Computed values

| Compound | Symmetry | System | Theory | Remark | Enthalpy of formation [eV atom⁻¹] | measured |
|---|---|---|---|---|---|---|
| Zn<sub>2</sub>Al<sub>2</sub>S<sub>2</sub>Se<sub>3</sub> | P-3m1 | - | PET-OMAD-S (machine-learned potential) | doubtful: it includes the strain energy of another functional's geometry | -0.73 | - |
| Sc<sub>2</sub>PtAl<sub>4</sub>Pb<sub>2</sub> | I4/mmm | - | TPSS | doubtful: it includes the strain energy of another functional's geometry | -0.44 | - |
| Ru3Si2B2 | Cmmm | - | PET-MAD-S 1.6 (machine-learned potential) | - | -0.30 | - |
| ordered Co<sub>3</sub>Al<sub>2.5</sub>Ga<sub>1.5</sub> | Pm | Pm order with 50% unlike pairs | DFT (r2SCAN) | - | -0.33 | - |
| Cd<sub>7</sub>S<sub>5</sub>SeTe | R3m | - | DFT-PBEsol | - | -0.47 | - |
| Mo2ZnC | R-3m | - | rev-vdW-DF2 | - | 0.01 | - |
| Zr<sub>3</sub>SiP | Cmcm | - | hybrid DFT (HSE06) | - | -1.08 | - |
| SrY<sub>2</sub>Te<sub>4</sub> | P2/m | - | PET-OMAD-S (machine-learned potential) | - | -1.51 | - |
| K<sub>2</sub>NaGeOF<sub>5</sub> | I4mm | - | SCAN+rVV10 | doubtful: it includes the strain energy of another functional's geometry | -2.81 | - |
| VAl<sub>2</sub>Mo<sub>2</sub>C<sub>5</sub> | R3m | - | RPA@r²SCAN | - | 0.05 | - |
| Na<sub>3</sub>NbO<sub>8</sub> | I-42m | - | DFT (r2SCAN) | - | -1.46 | - |
| ordered Mg<sub>0.2</sub>Hg<sub>0.8</sub>Se<sub>0.2</sub>Te<sub>0.8</sub> | Imm2 | - | r²SCAN+rVV10 | - | -0.36 | - |
| NiSn8 | P-62m | - | PET-OMat-S (machine-learned potential) | - | -0.02 | - |
| SrLaCu2Al12 | I4/mmm | - | DFT-PBEsol | - | -0.24 | - |
| Fe<sub>5</sub>CoNi | R3m | - | MACE-MPA-0 (machine-learned potential) | - | 0.09 | - |
| WSnS<sub>4</sub> | Pmmn | - | DFT-PBEsol | doubtful: it includes the strain energy of another functional's geometry | -0.37 | - |
| HfTaSnS<sub>6</sub> | Cm | - | DFT (LDA) | doubtful: it includes the strain energy of another functional's geometry | -1.24 | - |
| CuHf | Pm-3m | - | DFT-PBEsol | - | -0.09 | - |
| Al<sub>2</sub>Si<sub>2</sub>O<sub>7</sub> | Fd-3m | - | optB88-vdW | doubtful: it includes the strain energy of another functional's geometry | -2.83 | Al2Si2O7 (metakaolinite): formation enthalpy -792.7 kcal/mol (298 K) |
| Ti2ReGa2 | P4/mbm | - | vdW-DF3-opt1 | - | -0.43 | - |
| Sc<sub>3</sub>Ir<sub>2</sub>Zn | P4/mmm | - | hybrid DFT (HSE06) | doubtful: it includes the strain energy of another functional's geometry | -0.99 | - |
| MgLi<sub>2</sub>GeS<sub>4</sub> | I-42m | - | DFT-PBEsol | - | -1.04 | - |
| Ti4N3 | I4/mmm | - | RPA@r²SCAN | - | -1.56 | - |
| ordered Mg<sub>0.25</sub>Cd<sub>0.75</sub>Se<sub>0.25</sub>S<sub>0.25</sub>Te<sub>0.5</sub> | Cm | - | DFT (LDA) | doubtful: it includes the strain energy of another functional's geometry | -0.62 | - |
| SnMo<sub>2</sub>S<sub>2</sub>Se<sub>4</sub> | P3m1 | - | r²SCAN+rVV10 | - | -0.46 | - |
| Au3AgIn3Sn2 | C2221 | - | BLYP | doubtful: it includes the strain energy of another functional's geometry | -0.02 | - |
| ordered Mg<sub>0.75</sub>Zn<sub>0.125</sub>Cd<sub>0.125</sub>Ni | Cmmm | - | optPBE-vdW | doubtful: it includes the strain energy of another functional's geometry | -0.18 | - |
| Ti<sub>2</sub>RhCu<sub>3</sub>Al<sub>2</sub> | P3m1 | - | PET-OMat-S (machine-learned potential) | - | -0.40 | - |
| Zn<sub>3</sub>GeS<sub>2</sub>Se<sub>2</sub> | Cmmm | - | DFT-PBEsol | - | -0.41 | - |
| Zr2WTi2C5 | R-3m | - | PET-OMAD-S (machine-learned potential) | - | -0.73 | - |
| Rh<sub>4</sub>Zn<sub>3</sub>Sn | I4/mmm | - | DFT (r2SCAN) | - | -0.53 | - |
| AgAuSn | F-43m | - | DFT-PBEsol | - | -0.08 | - |